Simulation summary

Formula & Symmetry & System & Method & Result \\
\hline
Na$_4$Mo$_3$As$_3$H & P6$_3$/m & - & HSE06 & theoretical band gap 0.29 eV \\
GaV$_2$O$_4$ & I4$_1$/amd & - & r2SCAN & density 5.36 g/cm³; energy above competing phases -24 meV/atom; cohesive energy 5.79 eV/atom; states at Fermi level 0.17 per eV per atom \\
K$_2$LiGdH$_6$ & Fm$\bar{3}$m & (100) surface plane & r2SCAN & surface energy 0.28 J/m² \\
Na$_4$BaTi$_2$Si$_{10}$B$_2$O$_{30}$ & P$\bar{1}$ & - & r2SCAN+rVV10 & volume 11.9 Å³ per atom \\
TiGe2O6 & P321 & interstitial F & the study of a defect (r2SCAN, against HSE06's band edges) & defect's formation energy in mid-gap, under the growth that favours it 4.20 eV; mid-gap cost of interstitial F from its element 1.51 eV \\
CsBOTe & R-3c & - & r2SCAN+rVV10 & net moment 0.00 μB per atom \\
NbMoC & P3m1 & - & r2SCAN & energy of formation -0.36 eV per atom \\
Sr$_7$Co$_{16}$PdO$_{32}$ & Pm & - & r2SCAN+U & bulk modulus 162 GPa \\